{"formula": "MoOCl4 adsorbed on Mo(110) precovered with 8.0 Cl per nm²", "case": "1.12 nm² cell", "xc": "rev-vdW-DF2", "remark": "this method missed its lab check on clean surfaces; the layer rearranges into a higher form than its reference, and a lower one may exist; an adsorbed state may be short-lived; it may split as it lands; it binds differently on the clean surface", "change in adsorption energy from the clean surface (positive if weaker) [eV]": 4.74}
{"formula": "InGaZnO4 with an amorphous structure", "case": "O atom (bonded to 1 In, 1 Ga and 2 Zn; 2.62 Å from the defect) at an O vacancy holding one H (charge +1; as H on metal; the missing O was bonded to 1 In and 3 Zn; nearest metals Zn at 1.8 Å, Zn at 2.0 Å, In at 2.2 Å, Zn at 2.6 Å and Ga at 3.3 Å)", "xc": "r2SCAN meta-GGA", "remark": "not checked against measurements; a learned potential made the glass; without the cell's charged background, about 0.2 eV higher per unit of positive charge; with the core hole its sign may differ", "initial-state O 1s binding-energy shift (relative to its element's mean in the defect-free film) [eV]": 0.75, "initial-state O 1s binding-energy shift (relative to the same atom without the defect) [eV]": 0.25}